Simulation summary

DFT-HSE06 gives substitutional sodium on the aluminum site (Na(Al)) in wurtzite AlN [P63mc] (charge 0, spin 1, about Cs symmetry, nucleus: Al with 4 N at 1.87 to 1.91 Å, 1.91 Å from the atom with the most spin, mean of 2 alike) (remark: the isotropic part lacks core polarization) a principal ²⁷Al hyperfine value (smallest in size) of -11.0 MHz, a principal ²⁷Al hyperfine value (middle in size) of -12.4 MHz and a principal ²⁷Al hyperfine value (largest in size) of -12.7 MHz.

DFT-HSE06 predicts that an interstitial silver atom (Ag(i)) in α-Al2O3 (charge +2, spin 1/2, about Ci symmetry, nucleus: Al with 6 O at 1.82 to 1.99 Å, 3.71 Å from the atom with the most spin, mean of 2 alike) (remark: the isotropic part lacks core polarization) has a principal ²⁷Al hyperfine value (smallest in size) of 0.73 MHz, a principal ²⁷Al hyperfine value (middle in size) of 0.84 MHz and a principal ²⁷Al hyperfine value (largest in size) of 3.52 MHz.